Simulation summary

* clean W(110), reaction [C4H3N]H* + HfCp(NMe2)3 → [C4H3N]Hf(C5H5)(NMe2)2* + HNMe2 (HfCp(NMe2)3 = (cyclopentadienyl)tris(dimethylamido)hafnium) at a full inhibitor layer of pyrrole (bound by pyrrole → C4H4N* + ½ H2; 4.7 per nm²), 1.48 nm² cell, gas at 10 Pa: transition-state theory on optB88-vdW//r2SCAN+rVV10 (remark: not checked against measurements; an unconfirmed saddle; with estimated vibrations) Arrhenius activation energy of the reaction from the adsorbed state (250 °C) 1.29 eV, log10 of the rate constant of the reaction from the adsorbed state in s⁻¹ (250 °C) -4.2, log10 of the reverse rate constant in s⁻¹ (250 °C) 10.5, log10 of the reaction probability per collision (250 °C) -12.2